formula & case & functional & remark & result \\
\hline
clean (010)-oriented NiSi surface (Pnma convention, b shorter than a and c) & Cl atom (bonded to P, and to Ni of the surface; one of 2 alike) of intact adsorbed PCl3, coverage 0.89 × 10¹⁴ cm⁻² & RPBE ΔSCF on r2SCAN+rVV10 geometries & not checked against measurements; the thin slab distorts; the surface is metastable, as it has a lower form; at best metastable, as a reacted form is lower & ΔBE(Cl 2p3/2) vs. Cl bonded to P in PCl$_{3}$(g) (adsorbate-free surface work function Φ added) -3.37 eV \\
the reaction Ru(acac)2(CO)2* → Ru(acac)(CO)2* + acac* on Ru(10-15) precovered with 5.9 Al per nm² & 1.69 nm² cell, acac: acetylacetonate & RPBE//rev-vdW-DF2 & the barrier may be too high, as the path starts above the reactants' lowest state; the clean surface was searched harder than the layer; an earlier saddle may be higher; the clean surface's value is doubtful; it binds differently on the clean surface & change in apparent activation energy relative to the clean surface, both measured from the gas phase -1.09 eV \\
a-In$_{2}$O$_{3}$ & In atom (bonded to 6 O; to 5 O without the defect; 2.93 Å from the defect) at interstitial H (charge -1; as a hydroxyl; nearest metals In at 2.4 Å, In at 2.5 Å, In at 2.7 Å, In at 2.9 Å and In at 2.9 Å) & HSE06 on r2SCAN geometries & such values missed their lab check, which had only other elements; a learned potential made the glass; it may ionize in a larger cell; metals trap two of the electrons, and in HSE06 such forms are almost never as stable as charge +1; includes a lasting rearrangement of the glass & ¹¹⁵In NMR quadrupolar coupling parameter C_Q 163 MHz \\
cyclo[C(CH2CH)CHCHCHCH] adsorbed on Ir(100) & - & rev-vdW-DF2 & - & shortest adsorbate-to-substrate C–Ir bond distance 2.09 angstrom; maximum C-C bond length within the adsorbate 1.52 angstrom \\
amorphous phase of In-Ga-Zn-O with 1:1:4 cation stoichiometry & Zn atom (neighbours O at 1.92, 1.93, 1.97 and 1.99 Å; nearest metal Zn at 2.90 Å; 2.46 Å from the defect) at interstitial H (charge +1; as a hydroxyl; nearest metals Zn at 2.4 Å, Zn at 2.5 Å, Zn at 2.5 Å, Zn at 2.7 Å and In at 3.2 Å) & r2SCAN meta-GGA & such values missed their lab check; a learned potential made the glass & C_Q(⁶⁷Zn) 15.0 MHz; electric-field-gradient (EFG) asymmetry η 0.81 \\
Sn-O bond cleavage of the Sn(OH)$_{3}$-OIn(OH)$_{2}$(H$_{2}$O) cluster for an oxide of In, Ga, Zn or Sn such as IGZO or ITO, by H$_{3}$PO$_{4}$ in aqueous solution & 3 added explicit waters, c(etchant) = 1 mol/L, via initial addition of the new group to the metal & PBE0-D3(BJ)/SMD//B3LYP-D4 & this method missed its lab check; the metal has fewer neighbors than in many solids, so may react far more easily than its film; the metal may hold too few waters; ωB97M-V's barriers on metals are below measured ones; forms with a further bridge, which can be much lower, were left out & activation free energy at 25 °C (largest rise from the reactants or any earlier minimum, on or off the pathway) 60.4 kJ mol⁻¹; per-bond log10 TST rate (rate in s⁻¹) for 1 M etchant at T = 25 °C 2.2 \\
hydroxylated MgO(111) at a bridging-OH coverage of 13.1 per nm² & band of the O-H stretch of hydrogen-bonded OH bonded to three Mg (the higher in wavenumber of 2 such; one mode per cell) at the reacting site after the step O-H* + Hf(NMe2)4 → O-Hf(NMe2)3* + HNMe2, 0.9 nm² surface cell & rev-vdW-DF2 & the product may have lower forms & mean bond length ⟨r⟩ of the stretching bonds 0.981 angstrom \\
4H-SiC & O in an interstitial position paired with Sc at the Si position ($\mathrm{O_{i}}$–$\mathrm{Sc_{Si}}$), 4H polytype, charge 0, spin 1/2, on the quasi-cubic site of Si, about Cs symmetry, nucleus: Si with 4 C at 1.83 to 1.88 Å, 1.83 Å from the atom with the most spin, mean of 2 alike & DD-PBE0 on HSE06 geometries & the isotropic part lacks core polarization & ²⁹Si isotropic hf coupling (A$_{xx}$ + A$_{yy}$ + A$_{zz}$)/3 25.0 MHz; anisotropic ²⁹Si hyperfine constant b (A∥ = a + 2b) -0.65 MHz \\
α-cristobalite SiO$_{2}$(101) with 4.9 × 10¹⁴ F atoms/cm² & one impact of a neutral 25 eV Ar atom, normal incidence, b(F) = 0.67 Å and b(Si) = 1.21 Å, with F 0.9 Å above and Si 0.6 Å below the top, T$_{s}$ = 0 K & PBEsol on r2SCAN geometries & not checked against measurements; one trajectory, not a mean & net energy change of the relaxed slab plus any departed species at rest, relative to the pristine slab and the free projectile 3.04 eV \\
Si$_{4}$O$_{5}$N$_{2}$/Si(001) & O vacancy (charge 0; 4.2 Å into the amorphous Si4O5N2 from the interface; nearest its centre are Si at 1.3 Å, Si at 1.4 Å and O at 2.3 Å) in a stack & PBEsol on HSE06 geometries & atoms' shifts narrowly missed their lab check; one small model of the interface & defect-induced N 1s XPS binding energy shift in the initial-state approximation for the one atom of the lower-valued of 2 types located 2.7 Å from the center of the defect -0.01 eV; defect-induced N 1s core-level binding energy shift (initial-state approximation, single atom at 2.7 Å from the defect centre, higher-valued of 2 groups there) 0.15 eV; initial-state contribution to the defect-induced O 1s binding-energy shift of an atom 2.8 Å from the defect's center 0.13 eV; initial-state contribution to the defect-induced O 1s binding-energy shift of an atom 3.2 Å from the defect's center -0.03 eV; defect-induced Si 2p XPS binding energy shift in the initial-state approximation for the one atom of the lower-valued of 2 types located 3.4 Å from the center of the defect 0.01 eV; defect-induced Si 2p core-level binding energy shift (initial-state approximation, single atom at 3.4 Å from the defect centre, higher-valued of 2 groups there) 0.11 eV \\
RuAl (CsCl-type) Σ7(321)[-111] STGB with P substituted for Ru & solute concentration per unit boundary area: 1.0 nm⁻² & r2SCAN meta-GGA & - & minimum P-Ru distance 2.45 angstrom; minimum P-Al distance 2.49 angstrom; Bader charge of the P solute -1.27 e; expansion normal to the boundary relative to the clean boundary 0.02 angstrom \\
amorphous Si$_{36}$F$_{8}$O$_{68}$ representing fluorosilicate glass (SiOF) with 7 at.% F & one Xe atom, at one cell's bottleneck, in a ring of 10 Si and 10 O atoms, centred 1.55 Å from the nearest atom of the undisturbed glass, closest contact Xe to F 2.80 Å & PBE0-D3(BJ) on r2SCAN+rVV10 geometries & not checked against measurements; the glass is a bond-switching model & overall permeation barrier along the optimal minimum-energy path (MEP) through the glass, referenced to the isolated gas species 2.11 eV; diffusion barrier (highest point on the lowest-barrier path through the glass, relative to the lowest-energy site) 2.39 eV \\